Q: What does HSE06 give for Na2PtH4 (I4/mmm)?
A: The calculated least direct gap is 3.24 eV, the calculated band gap with spin-orbit coupling is 2.95 eV and the calculated least direct gap with spin-orbit coupling is 2.95 eV.

Q: What does r2SCAN+rVV10 give for PbHgPaBr6 (P-31c)?
A: The calculated least direct gap is 1.26 eV and the calculated band gap with spin-orbit coupling is 0.99 eV.